crystal	space group	method	optimally tuned αSR [%]	spread of the Wannier function used for tuning [Å²]
ZnBi3PbLi3Cl16	No. 3	an optimally tuned hybrid (PBE-based)	39.1	1.36
CuNaKAsS4	No. 82	an optimally tuned hybrid (PBE-based)	23.9	2.83
Tl2Si2O5	No. 60	an optimally tuned hybrid (PBE-based)	52.3	2.02
NbNaKOF5	No. 33	an optimally tuned hybrid (PBE-based)	31.1	1.08